First-principles data

crystal, space group, case, functional, result
Ga5AlN3As3, "P3m1, trigonal", "+2.4% biaxial strain parallel to (0001), zero out-of-plane strain", DFT (r2SCAN), "density of states within about 0.4 eV of the Fermi level 0.092 states/eV per atom; energy relative to the unstrained cell 13.63 meV/atom; mean in-plane stress, positive in tension 5.252 GPa"
Hf2Ni12Si7, "P-3, trigonal", -, mBEEF, density of states within about 0.4 eV of the Fermi level 0.472 states/eV per atom